Calculated properties

Crystal  Space group  Case  Functional  Remark  Result
α-germanium monoselenide  Pnma, No. 62  -  LDA  doubtful: it includes the strain energy of another functional's geometry  total energy with respect to the NaCl-type structure 26.45 meV/atom
C₇HfTi₆  R3̄m, No. 166  (0001)-plane biaxial strain: -4.5%, cell clamped out of plane  PBE  -  density of states within about 0.4 eV of the Fermi energy 0.157 states/eV per atom; E_strain 89.62 meV/atom; average in-plane normal stress (+ tensile, − compressive) -33.12 GPa